Computed values

## Pt₁₅Ag₄Ge₅ (platinum silver germanide) in #2, (001) facet
RPBE results
RPBE adsorption energy of O: 1.74 eV
RPBE-calculated adsorption energy E_ads for OOH: 3.93 eV
O adsorption energy minus OOH adsorption energy (RPBE): -2.19 eV

## Pt₄AgGe (platinum silver germanide) in #2, (001) facet
RPBE results
RPBE adsorption energy of O: 2.28 eV
RPBE-calculated adsorption energy E_ads for OOH: 4.31 eV
O adsorption energy minus OOH adsorption energy (RPBE): -2.03 eV